Simulation summary

When an O atom (bonded to 3 Al at 1.75 to 1.89 Å; 4.4 Å from the defect's centre; 1.0 Å into the amorphous Al2O3 from the interface) at an O vacancy (charge +2; 1.0 Å into the amorphous Al2O3 from the interface) in a stack of a-Al2O3/β-Ga2O3(-201) is calculated with r²SCAN ΔSCF on HSE06 geometries (remark: atoms' shifts narrowly missed their lab check; one small model of the interface; the glass has partly ordered; includes this model's interface dipole), the core-level O 1s binding-energy shift relative to the mean line inside the β-Ga2O3 without the defect is 1.27 eV.
We ran HSE06 ΔSCF on r²SCAN+rVV10 geometries on an O atom (in C5HF6O2; bonded to C, and to Y of the surface; one of 2 alike) of reacted hexafluoroacetylacetone (enol) (split into C5HF6O2 (on Y) and H (on O)) on hydroxylated bixbyite Y2O3(111) substrate with 3.1 × 10¹⁴ bridging OH groups/cm² (surface concentration Γ = 0.52 nm⁻²) (remark: not checked against measurements; other products may be lower; less sure, as electrons probably drifted into a level that the hole pulls down) and found that its core-level O 1s binding-energy shift relative to O bonded to C in gaseous Hhfac is -2.71 eV.
We ran PBEsol ΔSCF on r²SCAN+rVV10 geometries on an O atom (bonded to Mo; one of 2 alike) of intact adsorbed MoO2Cl2 on (10-10) surface of AlN with one OH group bound to each outermost aluminum atom and one hydrogen atom to each outermost nitrogen atom (surface concentration Γ = 1.08 nm⁻²) (remark: not checked against measurements; the surface is metastable, as it has a lower form) and found that its O 1s binding energy minus that of O bonded to Mo in gaseous MoO2Cl2 is -2.70 eV.
We ran r²SCAN ΔSCF on an O atom (of a hydroxyl; neighbours Ga at 1.87 Å (which has 4 O), In at 2.16 Å (5 O); H at 1.006 Å; 1.01 Å from the defect) at interstitial H (charge +1; as a hydroxyl; nearest metals Ga at 2.5 Å, Zn at 2.6 Å, Ga at 2.7 Å, In at 2.7 Å and In at 2.8 Å) in a-InGaZnO (In:Ga:Zn = 1:1:2) (remark: a learned potential made the glass; includes a lasting rearrangement of the glass; without the cell's charged background, about 0.2 eV higher per unit of positive charge) and found that its O 1s core-level shift (CLS) from the mean O binding energy in the pristine film is 1.22 eV.
When an O atom (neighbours Ga at 1.83 Å (which has 4 O), Zn at 1.97 Å (5 O), In at 2.15 Å (5 O)) in non-crystalline InGaZnO4 formed by cooling at 3 kelvin per picosecond (undefected host, quenched structure no. 6) is calculated with LAK ΔSCF on r²SCAN geometries (remark: not checked against measurements; a learned potential made the glass), the O 1s core-level shift (CLS) from the mean O binding energy in the pristine film is -0.21 eV.
We ran HSE06 ΔSCF on r²SCAN geometries on an O atom (of a hydroxyl; neighbours Ga at 2.00 Å (which has 5 O), Zn at 2.00 Å (4 O), Zn at 2.12 Å (4 O); H at 0.981 Å; 0.98 Å from the defect) at interstitial H (charge -1; as a hydroxyl; nearest metals Zn at 2.4 Å, Ga at 2.5 Å, Zn at 2.6 Å, Ga at 2.6 Å and In at 3.1 Å) in amorphous In-Ga-Zn oxide (In:Ga:Zn = 1:4:1) (remark: a learned potential made the glass; metals trap two of the electrons, and in HSE06 such forms are almost never as stable as charge +1; includes a lasting rearrangement of the glass; without the cell's charged background, about 0.2 eV higher per unit of positive charge) and found that its O 1s core-level shift (CLS) from the mean O binding energy in the pristine film is 1.09 eV.
We ran r²SCAN ΔSCF on HSE06 geometries on an O atom (bonded to 2 Si at 1.57 to 1.75 Å with an angle of 136°; 2.3 Å from the defect's centre; 3.1 Å into the amorphous SiO2 from the interface) at interstitial H (charge -1; 4.5 Å into the amorphous SiO2 from the interface) in a stack of SiO2 on the (001) surface of Si0.75Ge0.25 constrained in plane to the silicon lattice (remark: atoms' shifts narrowly missed their lab check; one small model of the interface; the alloy is an ordered stand-in) and found that its ΔBE (O 1s, same atom, with defect minus without) is -2.68 eV.
When an O atom (neighbours In at 2.08 Å (which has 6 O), In at 2.09 Å (6 O), In at 2.14 Å (6 O)) in a-InGaZnO (In:Ga:Zn = 2:3:1) (undefected host, quenched structure no. 7) is calculated with r²SCAN ΔSCF (remark: not checked against measurements; a learned potential made the glass), the O 1s core-level shift (CLS) from the mean O binding energy in the pristine film is -0.60 eV.
When an O atom (bonded to 2 Ge at 1.74 to 1.77 Å with an angle of 132°; 3.3 Å from the defect's centre; 0.6 Å into the amorphous GeO2 from the interface) at a Ge dangling bond (backed by three Ge) (charge 0; spin moment 1 μB; 0.9 Å into the Ge from the interface) in a stack of GeO2/Ge(110) is calculated with PBEsol ΔSCF on HSE06 geometries (remark: atoms' shifts narrowly missed their lab check; one small model of the interface; the mean of any spin-split line), the O 1s core-level shift with respect to the mean binding energy in the interior of a-GeO2 without the defect is -1.05 eV.
We ran HSE06 ΔSCF on an O atom (bonded to 1 Ga at 1.90 Å, 1 Zn at 1.99 Å and 1 Hf at 2.03 Å; 3.1 Å from the defect's centre; 0.2 Å into the amorphous InGa3Zn2O8 from the interface) at a Ga vacancy with added 3 H (charge 0; 2.5 Å into the amorphous InGa3Zn2O8 from the interface) in a stack of all-amorphous HfO2-on-InGa3Zn2O8 stack (remark: atoms' shifts narrowly missed their lab check; one small model of the interface) and found that its O 1s core-level shift with respect to the mean binding energy in the interior of a-InGa3Zn2O8 without the defect is -0.70 eV.
We ran r²SCAN ΔSCF on HSE06 geometries on an O atom (bonded to 3 Al at 1.76 to 1.90 Å; 2.8 Å from the defect's centre; 2.7 Å into the amorphous Al2O3 from the interface) at an O vacancy (charge +2; 4.2 Å into the amorphous Al2O3 from the interface) in a stack of amorphous ZrO2 on amorphous Al2O3 (remark: atoms' shifts narrowly missed their lab check; one small model of the interface; includes a wider rearrangement of the stack; includes this model's interface dipole) and found that its O 1s core-level shift with respect to the mean binding energy in the interior of a-ZrO2 without the defect is 1.77 eV.
When a pair made of Zr incorporated on the La sublattice and Hf incorporated on the La sublattice in hexagonal La2O3 [P-3m1] (charge +2, on the O site with 4 La at 2.37 to 2.45 Å, atom: O with 1 Hf at 2.16 Å, 1 Zr at 2.16 Å and 2 La at 2.53 Å, 2.2 Å from the defect) is calculated with r²SCAN ΔSCF (remark: such values missed their lab check), the O 1s XPS chemical shift vs. the equivalent site in the defect-free crystal is 0.64 eV, the O 1s XPS chemical shift vs. the mean of all oxygen sites in the defect-free crystal is 0.77 eV, the initial-state term of ΔE_B(O 1s) (defective minus perfect crystal, same site) is 0.53 eV and the final-state relaxation contribution to the O 1s BE shift from the perfect-lattice value at the same site is 0.11 eV.
We ran HSE06 ΔSCF on an O atom (bonded to 3 Si at 1.75 to 1.87 Å; 1.7 Å from the defect's centre; 4.4 Å into the amorphous SiO2 from the interface) at an O vacancy (charge +2; 5.7 Å into the amorphous SiO2 from the interface) in a stack of orthorhombic Hf0.5Zr0.5O2(100) on amorphous SiO2 (remark: atoms' shifts narrowly missed their lab check; one small model of the interface; the alloy is an ordered stand-in; includes a wider rearrangement of the stack) and found that its ΔBE (O 1s, same atom, with defect minus without) is 2.74 eV.
When an O atom (bonded to 2 Si at 1.64 to 1.74 Å with an angle of 148°; 1.7 Å from the defect's centre; 0.2 Å into the amorphous HfO2 from the interface) at a Si dangling bond (backed by two Si and one O) (charge -1; 0.1 Å into the Si from the interface) in a stack of HfO2/Si(001) is calculated with r²SCAN ΔSCF on HSE06 geometries (remark: atoms' shifts narrowly missed their lab check; one small model of the interface), the O 1s core-level shift with respect to the mean binding energy in the interior of a-HfO2 without the defect is 0.18 eV.
We ran PBEsol ΔSCF on HSE06 geometries on an O atom (bonded to 1 P at 1.64 Å and 1 Si at 1.64 Å with an angle of 152°; bonded to the added P; 0.7 Å into the Si from the interface) at a Si dangling bond (backed by two Si and one O) with P in place of the Si (charge 0; 1.1 Å into the Si from the interface) in a stack of SiO2/Si(001) (remark: atoms' shifts narrowly missed their lab check; one small model of the interface) and found that its ΔBE (O 1s, same atom, with defect minus without) is 0.19 eV, its O 1s core-level shift in the initial-state approximation, with respect to the same atom in the absence of the defect is 0.43 eV and its core-hole screening contribution to the O 1s shift with respect to the same atom in the absence of the defect is -0.24 eV.
We ran r²SCAN ΔSCF on HSE06 geometries on an O atom (bonded to 1 H at 0.97 Å and 2 In at 2.10 to 2.22 Å; bonded to the added H; 3.0 Å into the amorphous In2O3 from the interface) at Al on In's site with added H (charge +1; 3.5 Å into the amorphous In2O3 from the interface) in a stack of all-amorphous HfO2-on-In2O3 stack (remark: atoms' shifts narrowly missed their lab check; one small model of the interface; includes a wider rearrangement of the stack) and found that its O 1s core-level shift with respect to the mean binding energy in the interior of a-In2O3 without the defect is 1.35 eV.